Crystal  Space group  Functional  Formation enthalpy [eV per atom]
Cs2PuBr3Cl3  P1  PET-OMat-S (machine-learned potential)  -2.0
Cs3FrI4  Cmmm  PET-MAD-S 1.6 (machine-learned potential)  -1.9